Task: estimate the rVV10 result for Ta6GeSe11 in P3 (far pair).
Answer: average DOS within approximately ±0.4 eV of the Fermi level 0.693 states/eV per atom and pair interaction energy (negative = attractive) -0.122 eV

Task: estimate the MACE-MPA-0 (machine-learned potential) result for Sn₇C in #215.
Answer: enthalpy of formation 0.33 eV/atom

Task: estimate the DFT (PBEsol) result for neutral interstitial lanthanum (Laᵢ) in La₁₃Zn₂ in #2 (30-atom cell).
Answer: average DOS within approximately ±0.4 eV of the Fermi level 1.291 states/eV per atom

Q: What does vdW-DF-cx give for ordered Ge₀.₉Si₀.₁ in #8?
A: The calculated largest eigenvalue gap in the neighborhood of the Fermi level is 0.225 eV and the calculated ε(lowest unoccupied) − ε(highest occupied) is 0.225 eV.

Q: What does BLYP give for a (100)-oriented film of BaPdSn₃ (about 10 Å thick)?
A: The calculated energy gap is 0.00 eV.

Task: estimate the HSE06 hybrid DFT result for Co₆NiCu₃ in #156.
Answer: enthalpy of formation -0.01 eV/atom

Q: What does HSEsol+SOC give for the (110) surface of Cs2KInCl6 in Fm-3m (15.4 Å film)?
A: The calculated lowest direct band-gap energy E_dir is 4.753 eV.

Task: estimate the r2SCAN meta-GGA result for a neutral Ca interstitial in SrCa3Pd4 in P4/mmm (32-atom cell, from the pure elements).
Answer: ΔEf 2.08 eV